First-principles data

* tetragonal B2PAs (space group No. 115), at 4 GPa: DD-RSH-CAM computed energy gap 1.76 eV
* tetragonal RbAuC2 (space group No. 131): GW (G0W0@r2SCAN) computed energy gap 3.60 eV